Computed values

Within GGA-PBE, SnSi2Ge (P3m1, trigonal) (remark: doubtful: it includes the strain energy of another functional's geometry) is found to have a SnSi3–SnGe3 mixing energy (P3m1 endmembers as reference) of 17.85 meV/atom.